Compound & System & Functional & Remark & Transition level above valence band of ZnO (+2/0) [eV] & Transition level below conduction band of ZnO (+2/0) [eV] & Transition level above valence band of amorphous Al2O3 (+2/0) [eV] & Transition level below conduction band of amorphous Al2O3 (+2/0) [eV] \\
\hline
vacant oxygen site near the boundary between (11-20)-oriented ZnO and its amorphous Al$_2$O$_3$ overlayer & 3.9 Å deep in ZnO, measured from interface 2, 4-fold coordinated by Zn & hybrid DFT (HSE06) & one site in one model; this method missed its lab check & 1.68 & 0.84 & 2.26 & 3.18 \\